Within r2SCAN+rVV10, hexagonal KPb2SbTe4 (P6_3/mmc, #194) is found to have a lowest optical vibration of 15 cm⁻¹ and a highest vibration at Γ, with the longitudinal shift of 158 cm⁻¹.